Computed values

tetragonal BaSrFe2O6 (P4/mmm, No. 123), under +6.75% shear between [001] and [100]
functional: HSE12s
net magnetic moment μ: 0.80 μ_B/atom

trigonal In5AlN3Sb3 (P3m1, No. 156)
functional: PBEsol
formation enthalpy: 0.11 eV per atom

monoclinic PdSnSe4 (C2/m, No. 12), initially C2/m
functional: r2SCAN
remark: doubtful: the gap is so narrow that the bands may be crossed or inverted
calculated direct band gap: 0.662 eV

BaMgPb (P4/nmm)
functional: N12
formation enthalpy: -0.38 eV per atom

Si13C (Imm2), at 15 GPa
functional: r2SCAN
d_max from Si to its first coordination shell: 2.283 angstrom
ΔV/V0: -10.95 %

monoclinic LaPt4CuGa2 (C2/m, No. 12), under biaxial strain of +0.75% in the (001) plane
functional: PBEsol
remark: doubtful: it relaxed to a cell whose proportions differ from the given one's by over 8%
calculated Eg: 0.00 eV

trigonal Zn2Hg2SSe3 (P3m1, No. 156), under biaxial strain of +0.8% in the (0001) plane
functional: HSE06
V/N: 25.7 Å3/atom

Ba6Ni5O15 (R32), +1% biaxial strain in the (10-10) plane
functional: r2SCAN
max. atomic spin moment ms: 1.619 Bohr magnetons
strain energy per atom: 1.655 meV per atom
mean in-plane stress σ∥ (positive = tensile): 2.141 GPa